Simulation summary

| formula | system | theory | remark | shortest Ge–Si bond [Å] | longest Ge–Si bond length [Å] | internuclear distance of the germanium-germanium bond [Å] | Ge–Ru bond length to the adsorbate [Å] |
|---|---|---|---|---|---|---|---|
| uncovered (100) face of Si₀.₅Ge₀.₅, reconstructed into asymmetric dimers with primitive (2×2) periodicity | surface Ge atom (bonded to 2 Si and Ge, and to Ru of the adsorbate; 0.7 Å below the adsorbate-free surface's top heavy atom) beside intact adsorbed Ru(EtCp)2, adsorbate coverage of 0.82 per nm² | r²SCAN+rVV10 | one random arrangement of the alloy; partly dissociated, with a bond stretched by over 18% | 2.40 | 2.44 | 2.41 | 2.46 |